Simulation summary

Crystal & Case & Functional & Remark & Result \\
\hline
fluorinated monoclinic HfO2(-111), with 18.3 F per nm² & ligand transfer F* + SiCl(CH3)3 → Cl* + SiF(CH3)3, which hands Cl to a top Hf atom (originally bonded to 5 F and 3 O), 1.31 nm² cell & HSE06-D3(BJ)//r2SCAN+rVV10 & not checked against measurements; the starting site has a lower form; the surface is metastable, as it has a lower form & E_ads before reaction (negative = bound) -0.74 eV; energy of reaction from isolated reactants to desorbed products, with the surface in its most stable structure found -0.02 eV \\
low quartz (silicon dioxide) & Ge at the Si position adjacent to H at an interstitial site, net spin 1 μB at charge 0 and 0 μB at charge -1 & DD-r2SCAN & it has rearranged away from the named sites; one charge is never the lowest (negative U); such values missed their lab check & relaxation energy in charge state 0, from the equilibrium geometry of charge state -1 1.72 eV; Huang–Rhys factor in charge state 0, starting from the geometry of charge state -1 39; effective phonon frequency ħΩ for charge state 0 in the 0/-1 configuration coordinate diagram 38 meV; relaxation energy in charge state -1, from the equilibrium geometry of charge state 0 2.01 eV; Huang–Rhys factor in charge state -1, starting from the geometry of charge state 0 45; effective phonon frequency ħΩ for charge state -1 in the 0/-1 configuration coordinate diagram 40 meV \\